Compound; Space group; Case; Functional; Remark; Result
platinum silicide Pt2Si3; P6_3/mmc, #194; W(Si) (4-fold site), 1 of 18 replaced; PBEsol; -; substitutional energy 2.71 eV
intermetallic V2Pd5(001); C2/c, #15; t_film = 10.4 Å; TASK; -; magnetic moment per atom 0.66 μB/atom
cadmium zinc telluride CdZn4Te5; I-4, #82; (100)-oriented surface, t_film = 9.7 Å; r²SCAN; -; surface formation energy 0.58 J m⁻²
BaAlSiF(100); P4/nmm, #129; t_film = 12.6 Å; HSE12+SOC; -; VBM depth below vacuum 3.43 eV
Sr3Y2Pt4; C2/m; -; PBEsol; -; V/N 26.6 Å³/atom
Pd8Te7Cl; Pmm2, #25; intermediate pair configuration; MS0; -; N(E) within ~0.4 eV of EF 0.529 states/eV per atom
yttrium zirconium nitride Y5ZrN6; C2/m, #12; (010)-oriented surface, t_film = 5.1 Å; PBEsol; -; N(E) within ~0.2 eV of EF 0.254 states/eV per atom
Rb2KTlI4; P2/m; neutral Tl interstitial, 32-atom cell; PBEsol; -; "total spin moment ms of the cell 1 μB; largest local spin magnetic moment μ_spin 0.181 μB"
CaRhAsF; P4/nmm, #129; -; PBEsol; -; N(E) within ~0.4 eV of EF 0.477 states/eV per atom
L12 MnNi3; Pm-3m, #221; Ru(Ni), 1 of 24 replaced; r²SCAN; doubtful; "N(E) within ~0.4 eV of EF 0.687 states/eV per atom; spin polarisation near the Fermi level -16.80 %; total spin moment ms of the cell 42.12 μB; largest local spin magnetic moment μ_spin 3.606 μB"
intermetallic Hf4IrAu; P4/mmm, #123; -; PBEsol; -; "elastic constant C33 194.1 GPa; elastic constant C44 91.23 GPa; Poisson's ratio (Voigt–Reuss–Hill average) 0.326; isotropic aggregate VP 3.896 km/s; polycrystalline transverse sound velocity 1.978 km/s; θD^el 247.0 K"
scandium indium gallium nitride ScIn2Ga2N5; Cm, #8; -; HSE06; -; "lattice parameter a 11.10 Å; unit cell dimension b 3.360 Å; unit-cell edge length c 8.285 Å; mass density 5.954 g/cm3; average distance from each atom to its closest neighbor 2.017 Å; ∠(a, c) of the conventional cell 119.1 °"
Sc4Ir2CoNi; C2/m; -; r²SCAN; -; V/N 16.0 Å³/atom
ilmenite-type ZnTiO3; R-3; As substituting for Zn, 1 in 8; PBEsol; -; "lattice parameter a 5.096 Å; unit-cell edge length c 13.93 Å; mean dopant-site bond length (CN = 6) 2.130 Å; relative variation of the volume per atom 1.629 %"
Ga7AlN6P2; Pm; neutral Al-on-Ga antisite (site 5 of 5), 32-atom cell; B1WC; -; "theoretical largest Eg near the Fermi energy 0.600 eV; theoretical HOMO-LUMO gap 0.600 eV"
Hf5C4N; C2/m; (100) surface, 14.1 Å film; r²SCAN; -; surface formation energy 4.25 J m⁻²
intermetallic Mn2ZnGa(110); Fm-3m, #225; t_film = 6.2 Å; HSE06; doubtful: it includes the strain energy of another functional's geometry; surface formation energy 0.94 J m⁻²
scandium oxide Sc5O2; P-1, #2; neutral Va(O), Sc-rich environment, 28 atoms per supercell; HSE06; doubtful: it includes the strain energy of another functional's geometry; formation energy E_f -0.08 eV
palladium cobalt nickel germanide PdCo2NiGe2; P3m1, #156; (11-20)-oriented surface, t_film = 4.0 Å; HISS; doubtful; work function Φ 4.72 eV
intermetallic Ta3W2Mo; Cmmm, #65; neutral Ta(W) (site 2 of 3), supercell of 36 atoms; r²SCAN; -; "mean outward displacement of first-shell atoms from the defect site 0.029 Å; largest displacement magnitude among host-lattice atoms 0.030 Å"
HfZrTiTe4Se2; Cm, #8; -; rev-vdW-DF2; -; theoretical energy band gap 0.00 eV
Ba2Pd3AgIn4; C222; Tl substituting for In (site 2 of 3), 1 in 12; PET-OMAD-S (machine-learned potential); -; substitutional energy 0.41 eV
intermetallic Ca2PdAl3(10-10); P6_3/mmc, #194; t_film = 4.8 Å; HSE03; doubtful: it includes the strain energy of another functional's geometry; surface formation energy 0.87 J m⁻²
Y2Ir3CoGa4; P-4m2; neutral Ga vacancy (site 3 of 3), 30-atom cell, from the pure elements; r²SCAN; -; formation energy E_f 2.01 eV
intermetallic NbCo4Al5(110); P4/mmm, #123; t_film = 6.0 Å; PBEsol; -; theoretical energy band gap 0.00 eV
intermetallic HfTi3Pt18In2; I4mm, #107; -; PBEsol; -; "N(E) within ~0.4 eV of EF 0.403 states/eV per atom; enthalpy of mixing ΔH_mix from the P4/mmm end members Ti2Pt9In and Hf2Pt9In 2.910 meV atom⁻¹"
RaFAt; P4/nmm; (101) surface, 8.3 Å film; r²SCAN+rVV10+SOC; doubtful: it includes the strain energy of another functional's geometry; surface formation energy 0.45 J m⁻²
Ba2CaPbTi4O12; Fmm2, #42; -; PBEsol; doubtful: the cell and its end members may not have kept one structure; enthalpy of mixing ΔH_mix from the Pmm2 end members BaPbTi2O6 and BaCaTi2O6 0.814 meV atom⁻¹
intermetallic CoCu2Al2(110); I4mm, #107; t_film = 8.4 Å; HISS; doubtful; work function Φ 4.71 eV
In2S2Se(001); C2/c, #15; t_film = 14.9 Å; PBEsol; -; conduction band minimum below the vacuum level 5.59 eV
Cu2ZnSnSeTe3(010); Cm, #8; t_film = 12.7 Å; PBEsol; -; surface formation energy 0.49 J m⁻²
strontium lanthanum telluride Sr2LaTe3; -; (11-20)-oriented film, ~9 Å thick ({110} of the parent cubic lattice), outermost Sr replaced by Ba; PBEsol; -; work function Φ 2.72 eV